Simulation summary

According to optB88-vdW, a sheet of ZrNI [R-3m] (2 layers) has a m_e* of 0.61 m₀.
According to HSE06@PBE, a sheet of Bi3SbTe6 [Pm] (1 layer) has an electron affinity (EA) of 4.10 eV.